First-principles data

HSE06 run on orthorhombic Mg5Pt6Al (Immm) finished: mean atomic volume = 15 Å3/atom
HSE06 run on cubic HfGaIr2 (Fm-3m) finished: DOS near E_F (about ±0.2 eV) = 0.806 states/eV per atom, average v_F = 3.474 10⁵ m/s